DFT results

| crystal | case | method | outward normal displacement of H at t = 2.14 fs [Å] | outward normal displacement of H at t = 4.96 fs [Å] | outward normal displacement of H at t = 9.23 fs [Å] | outward normal displacement of H at t = 15.25 fs [Å] | outward normal displacement of H at t = 22.88 fs [Å] | outward normal displacement of H at t = 33.13 fs [Å] |
|---|---|---|---|---|---|---|---|---|
| Si(100)-(2×1), with one H on each dimer atom, then modified (added HCl: 3.4 per nm²) | recoil ejection of H from the surface, kick along the outward normal to the H atom, which has 1 H-Si bond to the surface and lies 2.10 Å below the highest atom, 1.18 nm² cell at 0 K, one trajectory after a recoil of 3.711 eV | r2SCAN molecular dynamics | 0.53 | 1.05 | 1.56 | 2.04 | 2.50 | 3.03 |